r²SCAN gives Ag4AuO4 [I4/m] an interband ε_2 at 3 eV of 8.3 and an interband ε_2 at 5 eV of 3.1.
r²SCAN gives Ni3Pt4B2 [C2/m] an interband ε_2 at 0.5 eV of 106, an interband ε_2 at 0.75 eV of 70, an interband ε_2 at 1 eV of 48, an interband ε_2 at 1.25 eV of 36, an interband ε_2 at 1.5 eV of 30 and an interband ε_2 at 2 eV of 18.
r²SCAN predicts that tetragonal YNi₂Cu₄ [I4/mmm] has an interband ε_2 at 0.5 eV of 83, an interband ε_2 at 0.75 eV of 79, an interband ε_2 at 1 eV of 51, an interband ε_2 at 1.25 eV of 31, an interband ε_2 at 1.5 eV of 22 and an interband ε_2 at 2 eV of 17.
r²SCAN predicts that orthorhombic Ba₂PtAg₃ [Fmmm] has an interband ε_2 at 3 eV of 8.4 and an interband ε_2 at 5 eV of 3.9.
r²SCAN gives Mg2Zn2Sn [Cmmm] an interband ε_2 at 3 eV of 11 and an interband ε_2 at 5 eV of 2.3.
r²SCAN predicts that monoclinic La₈MgZn₂ [C2/m] has an interband ε_2 at 3 eV of 8.5 and an interband ε_2 at 5 eV of 4.0.
r²SCAN gives Ca2Rh3ZnGa4 [P-4m2] an interband ε_2 at 0.5 eV of 99, an interband ε_2 at 0.75 eV of 83, an interband ε_2 at 1 eV of 44, an interband ε_2 at 1.25 eV of 22, an interband ε_2 at 1.5 eV of 18 and an interband ε_2 at 2 eV of 11.
r²SCAN gives ZrSiAs2 [Pm] an interband ε_2 at 3 eV of 23 and an interband ε_2 at 5 eV of 15.
r²SCAN predicts that ScPd4Sn [C2/m] has an interband ε_2 at 3 eV of 13 and an interband ε_2 at 5 eV of 7.0.
r²SCAN predicts that cubic Sc₂CoRh [Fm-3m] has an interband ε_2 at 3 eV of 12 and an interband ε_2 at 5 eV of 12.
r²SCAN predicts that hexagonal CaNiAsH₂ [P6₃/mmc] has an interband ε_2 at 3 eV of 8.1 and an interband ε_2 at 5 eV of 8.7.
r²SCAN gives tetragonal BaPdPtSn₂ [P4/nmm] an interband ε_2 at 0.5 eV of 50, an interband ε_2 at 0.75 eV of 58, an interband ε_2 at 1 eV of 42, an interband ε_2 at 1.25 eV of 26, an interband ε_2 at 1.5 eV of 23 and an interband ε_2 at 2 eV of 11.
r²SCAN gives orthorhombic CrMn₂B₄ [Immm] an interband ε_2 at 0.5 eV of 38, an interband ε_2 at 0.75 eV of 31, an interband ε_2 at 1 eV of 30, an interband ε_2 at 1.25 eV of 29, an interband ε_2 at 1.5 eV of 25 and an interband ε_2 at 2 eV of 22.
r²SCAN predicts that tetragonal Sc₂IrPd₃Si₄ [P-4m2] has an interband ε_2 at 3 eV of 14 and an interband ε_2 at 5 eV of 7.2.
r²SCAN predicts that monoclinic CaCuSn₂ [P2₁/m] has an interband ε_2 at 0.5 eV of 25, an interband ε_2 at 0.75 eV of 17, an interband ε_2 at 1 eV of 13, an interband ε_2 at 1.25 eV of 20, an interband ε_2 at 1.5 eV of 20 and an interband ε_2 at 2 eV of 18.
r²SCAN gives orthorhombic Ag₂Au₄Ga₃ [Cmce] an interband ε_2 at 0.5 eV of 137, an interband ε_2 at 0.75 eV of 80, an interband ε_2 at 1 eV of 49, an interband ε_2 at 1.25 eV of 33, an interband ε_2 at 1.5 eV of 25 and an interband ε_2 at 2 eV of 16.